Computed values

YZrB$_{4}$ (P6/mmm), 1/1 SL | RPA@r2SCAN | energy of formation: -0.86 eV/atom
barium silicofluoride (BaSiF$_{6}$) (Fm$\bar{3}$m) | SevenNet-0 (machine-learned potential) | energy of formation: -3.45 eV/atom; vs experiment: BaSiF6 (R-3m): formation enthalpy -2894 kJ/mol (298 K)